| formula | space group | case | functional | remark | result |
|---|---|---|---|---|---|
| FeNiAs₄ | R-3m, no. 166 | substitutional silicon on the arsenic site (4-fold site), 1 in every 16 substituted | DFT-PBEsol | - | density of states within about 0.4 eV of the Fermi energy 0.549 states/eV per atom |
| ZrTaB₄ | P6/mmm, no. 191 | - | DFT (LDA) | - | density of states within about 0.4 eV of the Fermi energy 0.232 states/eV per atom |
| TaWN₂ | P3m1, no. 156 | substitutional molybdenum on the tungsten site, doped with 25% molybdenum | rSCAN | - | density of states within about 0.4 eV of the Fermi energy 0.579 states/eV per atom |
| CoIrPt₄Ni₂Si₈ | Cm, no. 8 | - | DFT-r2SCAN | - | density of states within about 0.4 eV of the Fermi energy 0.259 states/eV per atom |
| CrWMo₂As₄I₄ | - | two-dimensional structure | revPBE | - | density of states within about 0.4 eV of the Fermi energy 0.491 states/eV per atom; spin polarization near the Fermi level 8.92 %; maximum local spin moment 1.075 μB |
| AlB2-type YB₂ | - | substitutional lanthanum on the yttrium site, 1 in every 8 substituted | DFT (LDA) | - | density of states within about 0.4 eV of the Fermi energy 0.394 states/eV per atom |
| A15 Mo₃Al | - | substitutional gallium on the aluminum site, 1 in every 8 substituted | RPBE | - | density of states within about 0.4 eV of the Fermi energy 0.452 states/eV per atom |
| GaAl2As3 | C2/m | Pb substituting for Al, 1 in 10 | DFT-PBE | - | density of states within about 0.4 eV of the Fermi energy 0.420 states/eV per atom |
| MgMn₆Sn₃Ge₃ | P-6m2, no. 187 | - | r2SCAN+rVV10 | - | density of states within about 0.4 eV of the Fermi energy 0.487 states/eV per atom; spin polarization near the Fermi level -0.26 %; maximum local spin moment 2.849 μB |
| HfTi₅N₆ | P-1, no. 2 | substitutional bismuth on the titanium site (site 1 of 3), 1 in every 15 substituted | DFT-PBE | - | density of states within about 0.4 eV of the Fermi energy 0.416 states/eV per atom |
| ThAgPO | P4/nmm, no. 129 | neutral fluorine interstitial defect, supercell size: 32 atoms | r2SCAN+SOC | - | density of states within about 0.4 eV of the Fermi energy 0.222 states/eV per atom |
| Si₃C | P-4m2, no. 115 | neutral carbon on the silicon site (next to 2 C), +1.2% biaxial strain in the (001) plane, 32-atom supercell | DFT-PBEsol | - | density of states within about 0.4 eV of the Fermi energy 0.141 states/eV per atom |
| Pt2SSe2Te | Pm | P substituting for Se (site 1 of 2), 1 in 8 | PBE+D3(BJ) | - | density of states within about 0.4 eV of the Fermi energy 0.286 states/eV per atom |
| IrCuAl4 | I422 | neutral Cu vacancy, 24-atom cell | PBE+SOC | - | density of states within about 0.4 eV of the Fermi energy 0.437 states/eV per atom |
| BaSr₃ | Fm-3m, no. 225 | neutral barium on the strontium site (next to 4 Ba and 4 Sr), supercell size: 32 atoms | r2SCAN+SOC | - | density of states within about 0.4 eV of the Fermi energy 1.403 states/eV per atom |
| SnSi₅ | P-3m1, no. 164 | substitutional phosphorus on the silicon site (site 3 of 5), doped with 2.5% phosphorus | DFT-r2SCAN | - | density of states within about 0.4 eV of the Fermi energy 0.102 states/eV per atom |
| Zr₆CN₃ | R3, no. 146 | substitutional oxygen on the nitrogen site (site 3 of 3), 1 in every 12 substituted | DFT-r2SCAN | - | density of states within about 0.4 eV of the Fermi energy 0.494 states/eV per atom |
| Ge5Si4C3 | Cm | - | DFT (LDA) | - | density of states within about 0.4 eV of the Fermi energy 0.107 states/eV per atom |
| TaNbN | Cm, no. 8 | neutral interstitial tantalum, supercell size: 27 atoms | MS2 | - | density of states within about 0.4 eV of the Fermi energy 0.450 states/eV per atom |
| PdNiGaAs | Pmn21 | - | DFT-r2SCAN | - | density of states within about 0.4 eV of the Fermi energy 0.332 states/eV per atom |
| NbSi₃C₄ | P3m1, no. 156 | substitutional aluminum on the silicon site (site 2 of 3), 1 in every 12 substituted | DFT-PBEsol | doubtful: the average over energy may be far from the value at the Fermi level itself, and can even change the other way | density of states within about 0.4 eV of the Fermi energy 0.238 states/eV per atom |
| IrPtCu₂Al₈ | P422, no. 89 | - | DFT-PBEsol | - | density of states within about 0.4 eV of the Fermi energy 0.376 states/eV per atom; highest Gamma-point phonon wavenumber of the calculated cell 342.6 cm^-1; alloy formation enthalpy from the I422 parent compounds PtCuAl₄ and IrCuAl₄ -1.750 meV/atom |
| full-Heusler Co₂FeAl | - | neutral iron on the aluminum site, supercell size: 32 atoms | DFT-PBEsol | - | density of states within about 0.4 eV of the Fermi energy 0.471 states/eV per atom; net spin magnetization integrated over the cell 44.05 μB; maximum local spin moment 2.741 μB |
| VW | Cmmm, no. 65 | substitutional titanium on the vanadium site, doped with 6.25% titanium | DFT (LDA) | - | density of states within about 0.4 eV of the Fermi energy 0.898 states/eV per atom |